Simulation summary

PBEsol gives ordered PbZr0.5Ti0.5O3 in Pmm2, no. 25 (+1.5% isotropic strain within the (010) plane) an a-axis lattice constant of 4.068 Å, a unit cell dimension b of 7.851 Å, a lattice constant c of 4.338 Å, a density ρ of 7.784 g/cm3, an avg. NN distance r_NN of 2.031 Å and a shortest Pb–neighbor distance in the first coordination shell of 2.456 Å.

r2SCAN predicts that Sr2Fe2GeO7 in P2_1, no. 4 has a total magnetic moment per atom of 0.00 μ_B/atom.